Calculated properties

When tetragonal AgBe2InSe4 [I-4] is calculated with HSE06, the formation energy per atom is -0.70 eV atom⁻¹.
We ran r2SCAN on ScZr2Al [P4/mmm] and found that its formation energy per atom is -0.27 eV atom⁻¹.
When Lu2Zr11C12 [R-3m] is calculated with r2SCAN, the formation energy per atom is -0.94 eV atom⁻¹.
We ran r2SCAN on Ba4Lu2ScHO7I2 [I4mm] and found that its formation energy per atom is -2.97 eV atom⁻¹.
When cubic BeO4Rh2 [Fd-3m] is calculated with r2SCAN, the formation energy per atom is -1.37 eV atom⁻¹.
We ran LDA on tetragonal Mn4Pt5 [I4/mmm] and found that its formation energy per atom is -0.20 eV atom⁻¹.
We ran r2SCAN on Ti5N6H2 [R-3m] and found that its formation energy per atom is -1.52 eV atom⁻¹.
When tetragonal BaPt4Si2 [P4/mmm] is calculated with r2SCAN, the formation energy per atom is -0.61 eV atom⁻¹.
When monoclinic In24ORa28Se19 [Cm] is calculated with r²SCAN+rVV10, the formation energy per atom is -1.46 eV atom⁻¹.
We ran r2SCAN on tetragonal lutetium arsenate (LuAsO4) [I41/amd] and found that its formation energy per atom is -2.58 eV atom⁻¹.
We ran r²SCAN+D4 on trigonal BiSb4Te2 [P-3m1] and found that its formation energy per atom is -0.11 eV atom⁻¹.
When tetragonal MgO2Sr [P4/mmm] is calculated with r²SCAN+U, the formation energy per atom is -2.74 eV atom⁻¹.
We ran r²SCANh on Cu16Cd8GeSi8Te7S24 [Cm] and found that its formation energy per atom is -0.52 eV atom⁻¹.
When tetragonal BeMgP4Sn2 [I-4] is calculated with r2SCAN, the formation energy per atom is -0.33 eV atom⁻¹.
When Nd6Mg23 [Fm-3m] is calculated with r2SCAN, the formation energy per atom is -0.10 eV atom⁻¹.
When AgCrO4 [Pnma] is calculated with r²SCAN+U, the formation energy per atom is -1.16 eV atom⁻¹.
When Co2NiSi [Cmcm] is calculated with r2SCAN, the formation energy per atom is -0.25 eV atom⁻¹.
We ran HSE06 on cubic Ac2AlO6V [Fm-3m] and found that its formation energy per atom is -3.32 eV atom⁻¹.
We ran r²SCAN+rVV10 on monoclinic Cu2SeSnTe3Zn [Cm] and found that its formation energy per atom is -0.29 eV atom⁻¹.
We ran HSE06 on Mg7TiO9 [I4/mcm] and found that its formation energy per atom is -2.86 eV atom⁻¹.
When Ti6VZn3Ga6Al12 [R-3] is calculated with r2SCAN, the formation energy per atom is -0.37 eV atom⁻¹.
When orthorhombic La6O6Se3Te2Zn2 [Imm2] is calculated with r2SCAN, the formation energy per atom is -2.80 eV atom⁻¹.
We ran r²SCAN+rVV10 on rhombohedral H4P2Sr3 [R-3m] and found that its formation energy per atom is -0.79 eV atom⁻¹.
When KAs3O6 [P21] is calculated with HSEsol, the formation energy per atom is -1.41 eV atom⁻¹.
We ran HSE06 on trigonal GeHf2S4Se [P3m1] and found that its formation energy per atom is -1.36 eV atom⁻¹.
We ran PBEsol on rhombohedral Cs3Sc8Se16Zr3 [R3m] and found that its formation energy per atom is -1.61 eV atom⁻¹.
We ran r²SCAN+rVV10 on orthorhombic BC40Si38Ta [Pmm2] and found that its formation energy per atom is -0.28 eV atom⁻¹.
When orthorhombic AuHf3HgOs2 [Cmmm] is calculated with r2SCAN, the formation energy per atom is -0.53 eV atom⁻¹.
We ran r2SCAN on SrRuH8 [I41/acd] and found that its formation energy per atom is -0.29 eV atom⁻¹.
When orthorhombic Si11Tc6W42 [Pmm2] is calculated with r2SCAN, the formation energy per atom is -0.14 eV atom⁻¹.
When monoclinic CdP8Zn3 [C2] is calculated with r²SCAN+rVV10, the formation energy per atom is -0.27 eV atom⁻¹.
When MgZnGe2Te5 [P3m1] is calculated with r²SCAN+rVV10, the formation energy per atom is -0.23 eV atom⁻¹.